Simulation summary

Within DFT (PBE), intermetallic MnFe (space group P4/mmm) is found to have a largest atomic moment of 2.34 μB, a magnetisation of 0.42 T and a size of the spin polarisation at Fermi level of 41 %.

Within r²SCAN+U, lithium iron oxide (Li<sub>10</sub>Fe<sub>9</sub>O<sub>19</sub>) (space group P-1) is found to have a largest atomic moment of 3.94 μB, a magnetisation of 0.00 T and a lead of parallel spins over the best other order of -122 meV per magnetic atom.

Within DFT (PBE), rubidium manganese fluoride (Rb<sub>2</sub>Mn<sub>3</sub>F<sub>12</sub>) (space group C2/m) is found to have a largest atomic moment of 3.03 μB, a magnetisation of 0.43 T and a lead of parallel spins over the best other order of 5 meV per magnetic atom.

calcium iron vanadium oxide (CaFeVO<sub>5</sub>) (space group C2/c) was studied in r2SCAN meta-GGA, where its largest atomic moment equals 3.65 μB, its magnetisation equals 0.00 T and its lead of parallel spins over the best other order equals -231.2 meV per magnetic atom.

yttrium manganese sulfide (Y<sub>2</sub>MnS<sub>4</sub>) (space group Cmc2<sub>1</sub>) was studied in r²SCAN+rVV10, where its largest atomic moment equals 4.32 μB, its magnetisation equals 0.00 T and its lead of parallel spins over the best other order equals -13 meV per magnetic atom.

Within r²SCAN+U, ytterbium vanadium oxide (Yb<sub>2</sub>VO<sub>4</sub>) (space group Pbca) is found to have a largest atomic moment of 1.57 μB, a magnetisation of 0.13 T and a size of the spin polarisation at Fermi level of 100 %.

Within r2SCAN meta-GGA, NaFe2O3 (space group P-1) is found to have a largest atomic moment of 3.59 μB, a magnetisation of 0.02 T, a size of the spin polarisation at Fermi level of 4 % and a lead of parallel spins over the best other order of -16 meV per magnetic atom.

Within r2SCAN meta-GGA, lanthanum cobalt carbide (LaCoC) (space group P6<sub>3</sub>/mmc) is found to have a largest atomic moment of 1.12 μB, a magnetisation of 0.00 T and a lead of parallel spins over the best other order of -141 meV per magnetic atom.

BeFe2Se4 (space group I-4) was studied in r²SCAN+rVV10, where its largest atomic moment equals 3.45 μB, its magnetisation equals 0.00 T and its lead of parallel spins over the best other order equals -453 meV per magnetic atom.

BaNiOF<sub>2</sub> (space group P4/mmm) was studied in r²SCAN+U, where its largest atomic moment equals 1.69 μB, its magnetisation equals 0.00 T and its lead of parallel spins over the best other order equals -92 meV per magnetic atom.

MgV2Cl6 (space group R3) was studied in r²SCAN+U, where its largest atomic moment equals 2.53 μB, its magnetisation equals 0.36 T and its lead of parallel spins over the best other order equals 1.4 meV per magnetic atom.

cubic AgMnF3 (space group Pm-3m) was studied in HSE06 hybrid DFT, where its largest atomic moment equals 4.22 μB, its magnetisation equals 0.00 T and its lead of parallel spins over the best other order equals -38 meV per magnetic atom.

yttrium iron nitride (YFeN<sub>2</sub>) (space group P4/mmm) was studied in r2SCAN meta-GGA, where its largest atomic moment equals 2.24 μB, its magnetisation equals 0.00 T, its size of the spin polarisation at Fermi level equals 0.0 % and its lead of parallel spins over the best other order equals -166.5 meV per magnetic atom.

Within r2SCAN meta-GGA, uranium bismuth nitride (U<sub>3</sub>BiN) (space group Pm-3m) (remark: the magnetic order is undecided) is found to have a largest atomic moment of 2.29 μB, a magnetisation of 1.10 T, a size of the spin polarisation at Fermi level of 67 % and a lead of parallel spins over the best other order of 0.2 meV per magnetic atom.

Within r2SCAN meta-GGA, cadmium technetium oxide (CdTc<sub>2</sub>O<sub>4</sub>) (space group Fd-3m) is found to have a largest atomic moment of 1.31 μB, a magnetisation of 0.53 T, a size of the spin polarisation at Fermi level of 98 % and a lead of parallel spins over the best other order of 42 meV per magnetic atom.

LiNiO2 (space group C2/m) was studied in r²SCAN+U (remark: the magnetic order is undecided), where its largest atomic moment equals 1.49 μB, its magnetisation equals 0.35 T, its size of the spin polarisation at Fermi level equals 100 % and its lead of parallel spins over the best other order equals 2 meV per magnetic atom.

Within r2SCAN meta-GGA, intermetallic TiNi<sub>2</sub>Cu (space group P4/mmm) is found to have a largest atomic moment of 0.20 μB, a magnetisation of 0.18 T, a size of the spin polarisation at Fermi level of 55 % and a lead of parallel spins over the best other order of 5.2 meV per magnetic atom.

tetragonal RbCrF3 perovskite (space group I4/mcm) was studied in r²SCAN+rVV10, where its largest atomic moment equals 3.08 μB, its magnetisation equals 0.00 T and its lead of parallel spins over the best other order equals -5 meV per magnetic atom.

intermetallic ScFe<sub>6</sub>Co<sub>6</sub> (space group Immm) was studied in r2SCAN meta-GGA, where its largest atomic moment equals 2.92 μB, its magnetisation equals 1.92 T, its size of the spin polarisation at Fermi level equals 58 % and its lead of parallel spins over the best other order equals 197 meV per magnetic atom.

rubidium chromium oxide (RbCr<sub>3</sub>O<sub>6</sub>) (space group C2/m) was studied in r2SCAN meta-GGA, where its largest atomic moment equals 2.09 μB, its magnetisation equals 0.68 T, its size of the spin polarisation at Fermi level equals 100 % and its lead of parallel spins over the best other order equals 7 meV per magnetic atom.

Within r²SCAN+U, cesium nickel gallium oxide (Cs<sub>2</sub>NiGaO<sub>4</sub>) (space group I-4) is found to have a largest atomic moment of 1.94 μB, a magnetisation of 0.00 T and a lead of parallel spins over the best other order of -6 meV per magnetic atom.

lithium molybdenum oxide (Li<sub>4</sub>Mo<sub>5</sub>O<sub>10</sub>) (space group P-1) was studied in r²SCAN+U, where its largest atomic moment equals 1.68 μB and its magnetisation equals 0.00 T.

rubidium manganese iodide (RbMnI<sub>3</sub>) (space group P6<sub>3</sub>/mmc) was studied in r²SCAN+U, where its largest atomic moment equals 4.61 μB, its magnetisation equals 0.00 T and its lead of parallel spins over the best other order equals -20 meV per magnetic atom.

Within r2SCAN meta-GGA, Hf3Fe4Ge4 (space group Immm) is found to have a largest atomic moment of 2.39 μB, a magnetisation of 0.00 T, a size of the spin polarisation at Fermi level of 0.0 % and a lead of parallel spins over the best other order of -32 meV per magnetic atom.

Within r2SCAN meta-GGA, sodium iron sulfide (NaFeS<sub>2</sub>) (space group Pbca) is found to have a largest atomic moment of 3.31 μB, a magnetisation of 0.00 T and a lead of parallel spins over the best other order of -521 meV per magnetic atom.

TiNbV (space group P4/nmm) was studied in r2SCAN meta-GGA, where its largest atomic moment equals 1.69 μB, its magnetisation equals 0.00 T, its size of the spin polarisation at Fermi level equals 0.0 % and its lead of parallel spins over the best other order equals -88 meV per magnetic atom.

Within DFT (PBE), KNi<sub>2</sub>TeO<sub>6</sub> (space group P312) is found to have a largest atomic moment of 1.24 μB, a magnetisation of 0.23 T, a size of the spin polarisation at Fermi level of 100 % and a lead of parallel spins over the best other order of 0.0 meV per magnetic atom.

Within r2SCAN meta-GGA, lithium bismuth copper oxide (LiBiCuO<sub>4</sub>) (space group Imma) (remark: the magnetic order is undecided) is found to have a largest atomic moment of 0.66 μB, a magnetisation of 0.00 T and a lead of parallel spins over the best other order of -1 meV per magnetic atom.

intermetallic CrFeNi<sub>2</sub> (space group P4/mmm) was studied in r2SCAN meta-GGA, where its largest atomic moment equals 2.89 μB, its magnetisation equals 0.03 T, its size of the spin polarisation at Fermi level equals 84 % and its lead of parallel spins over the best other order equals -381 meV per magnetic atom.

Within r²SCAN+rVV10, manganese chromium fluoride (Mn<sub>2</sub>CrF<sub>6</sub>) (space group P2<sub>1</sub>/c) is found to have a largest atomic moment of 4.13 μB, a magnetisation of 0.00 T and a lead of parallel spins over the best other order of -21 meV per magnetic atom.

Within r²SCAN+U, iron indium fluoride (FeInF<sub>6</sub>) (space group Imma) is found to have a largest atomic moment of 4.10 μB, a magnetisation of 0.00 T and a lead of parallel spins over the best other order of -47 meV per magnetic atom.

intermetallic EuIr<sub>5</sub> (space group P6/mmm) was studied in r2SCAN meta-GGA, where its largest atomic moment equals 6.53 μB, its magnetisation equals 0.61 T, its size of the spin polarisation at Fermi level equals 38 % and its lead of parallel spins over the best other order equals 31 meV per magnetic atom.